Computed values

| compound | system | theory | remark | result |
|---|---|---|---|---|
| amorphous HfO$_2$ with 6.7 OH per 100 Å² of surface | reaction [C4H9S]* + ZrCl4 → Cl* + [C4H9S]ZrCl3 at a full inhibitor layer of butanethiol (bound by BuSH + OH* → C4H9S* + H2O; 3.3 per nm²), less one molecule per cell,, 1.19 nm² cell | rev-vdW-DF2//r2SCAN+rVV10 | not checked against measurements; from a constrained structure, not a true saddle; one patch of a glass that a learned potential made | transition-state energy (relative to the separated reactants) -0.91 eV; activation barrier (from the adsorbed state) 0.59 eV |
| bare ruthenium(10$\bar{1}$0) | reaction Ru(EtCp)2 → C14H17Ru* + H* (by C-H scission; Ru(EtCp)2 = bis(ethylcyclopentadienyl)ruthenium), 0.92 nm² cell | rev-vdW-DF2//r2SCAN+rVV10 | r2SCAN+rVV10 missed its lab check on barriers; crowded by its periodic images; its electronic state is in doubt; r2SCAN+rVV10's magnetism here may be an artefact | transition-state energy (relative to the separated reactants) -3.28 eV |
| bare tungsten(110) | reaction ZrCl4 → ZrCl3* + Cl* at a full inhibitor layer of butanethiol (bound by BuSH → C4H9S* + ½ H2; 6.1 per nm²), 1.48 nm² cell | r2SCAN+rVV10 | not checked against measurements; the top may be a constrained point on the way into the layer | transition-state energy (relative to the separated reactants) 3.16 eV |